HSE06 hybrid DFT gives the (100) surface of CrB in Cmcm (8.7 Å film) (remark: doubtful: it includes the strain energy of another functional's geometry) a surface energy of 4.55 J/m2. r2SCAN meta-GGA predicts that a neutral V_Ba center (site 1 of 2) in ordered Ba0.75Ca0.25Se in #123 (32-atom supercell) (remark: doubtful: the moment doesn't fit the electron count, so bands are partly filled on this k-mesh) has a net spin moment of the cell of 1.486 μB and a largest spin moment on one atom of 0.135 μB. sX-LDA gives a thin (11-20)-oriented layer of Ba2 Pt1 (t ≈ 9 Å, outermost Pt atoms replaced with Pd) a theoretical band gap of 0.00 eV. HSE06 hybrid DFT gives a Pb_Ga center (4-fold site) in Ga3 Pt4 Si1 Y2 in #21 (1 out of 9) a substitution energy of 2.36 eV. DFT-LDA gives a thin (010)-oriented layer of Rh5 V1 (t ≈ 11 Å, outermost Rh atoms replaced with Pd) a work function of 5.10 eV. vdW-DF-cx gives Ag1 Cu1 Ni2 Ti8 in #139 (remark: doubtful: it includes the strain energy of another functional's geometry) an energy of formation of -0.20 eV/atom. r2SCAN meta-GGA gives Cu1 Ga1 In1 O4 in #8 a reflectance at 589 nm of 10.12 %, a refractive index at 589 nm of 1.918, an extinction coefficient at 589 nm of 0.144, a refractive index at 193 nm of 1.930 and an extinction coefficient at 193 nm of 0.511. HSE06 hybrid DFT gives ordered Mg0.25Cd0.5Zn0.25Te0.75S0.25 in #8 a mean distance from Te to its 4 nearest neighbours of 2.770 Å and a mean distance from S to its 4 nearest neighbours of 2.535 Å. r2SCAN meta-GGA gives the (001) surface of YRuO4 in P21/c (7.2 Å film) a mean distance to the nearest neighbour of 1.939 Å, a distance between the film's outermost nuclei of 6.459 Å and a shortest distance between two atoms of 1.809 Å. DFT (PBEsol) predicts that a Si_Ni center (site 1 of 2) in Ni4 O8 Sr1 in #166 (1 out of 8) has a density of states within about 0.4 eV of the Fermi level of 0.526 states/eV per atom, a spin polarisation near the Fermi level of 51.65 %, a net spin moment of the cell of 3.91 μB and a largest spin moment on one atom of 0.972 μB. DFT (PBEsol) predicts that Ac1 Ba2 I2 La1 O4 in #38 has a bulk modulus of 37 GPa. HSE06 hybrid DFT gives Pd substituting for Fe in rhombohedral BiFeO3 in R3c (1 in 6) a theoretical gap between filled and empty levels of 0.000 eV, a net spin moment of the cell of 4 μB and a largest spin moment on one atom of 4.124 μB.